{"compound": "Na2Ga2SeS2", "space_group": "C2/m", "method": "r2SCAN", "effective mass of electrons [m_0]": 0.33}